{"compound": "CaYPd4In2", "space_group": "P-6m2", "system": "Ba substituting for Ca, 1 in 4", "method": "DFT-PBEsol", "electronic density of states near the Fermi level (within about 0.4 eV) [states/eV per atom]": 0.499}
{"compound": "Sc2RuZn4", "space_group": "P4/nmm", "system": "(100) surface, film thickness 13.4 Å", "method": "r2SCAN+SOC", "electronic density of states near the Fermi level (within about 0.2 eV) [states/eV per atom]": 0.263}
{"compound": "CsMnBiCl6", "space_group": "P312", "method": "MACE-MPA-0 (machine-learned potential)", "elastic modulus C44 [GPa]": 2.95, "Poisson's ratio (Voigt–Reuss–Hill average)": 0.331, "aggregate compressional wave velocity V_P [km/s]": 2.291, "transverse acoustic velocity v_T in polycrystalline form [km/s]": 1.152, "Debye temperature Θ_D from the average sound velocity [K]": 115.4}
{"compound": "AuBi2Sb", "space_group": "R-3m", "system": "(10-10) surface, film thickness 3.7 Å", "method": "r2SCAN+D4+SOC", "remark": "doubtful", "electronic density of states near the Fermi level (within about 0.2 eV) [states/eV per atom]": 0.408}
{"compound": "cryolite-type Na3VF6", "system": "substitutional Hf impurity at the vanadium site, site fraction 1/4", "method": "DFT-PBEsol", "substitutional energy [eV]": -3.05}
{"compound": "FrSeO2F", "space_group": "P2_1/m", "method": "DFT-r2SCAN", "remark": "doubtful: the cell isn't fully relaxed", "electron effective mass m* [m_e]": 1.43}
{"compound": "LiScTi2O6", "space_group": "Pmc2_1", "system": "neutral O-site vacancy (next to 1 Li and 2 Ti), 40-atom cell, μ_i = μ_i(pure element)", "method": "DFT-r2SCAN", "formation energy E_f [eV]": 6.12}
{"compound": "BaAg3In", "space_group": "I4mm", "system": "(100) surface, 7.5 Å film", "method": "DFT-HSE06", "remark": "doubtful: it includes the strain energy of another functional's geometry", "surface formation energy [J/m2]": 0.62}
{"compound": "SrZn", "space_group": "Pnma", "system": "(001) surface, 15.5 Å film", "method": "DFT-PBEsol", "electronic density of states near the Fermi level (within about 0.2 eV) [states/eV per atom]": 0.897}
{"compound": "CaV2O5", "space_group": "P2_1/m", "method": "r2SCAN+rVV10", "remark": "doubtful", "calculated largest eigenvalue gap in the neighborhood of the Fermi level [eV]": 2.062}
{"compound": "Zr2NiSi2", "space_group": "C2/m", "system": "substitutional In impurity at the Si site (4-fold site), site fraction 1/12", "method": "MACE-MPA-0 (machine-learned potential)", "substitutional energy [eV]": 2.31}
{"compound": "Fe2B", "space_group": "I4/mcm", "system": "(100) surface, film thickness 10.0 Å", "method": "DFT-r2SCAN", "calculated bandgap [eV]": 0.00, "experiment": "bulk Fe2B (I4/mcm): band gap = 0 eV (a metal, no gap)"}